CaAu3Sn3 in P21/m, monoclinic, (110) surface, 8.0 Å thin film | rMS-RPBEl | electron work function: 3.80 eV
BaZn2Bi2 in I4/mmm, tetragonal, (100) surface, 10.0 Å thin film | DFT (PBEsol) | electron work function: 3.72 eV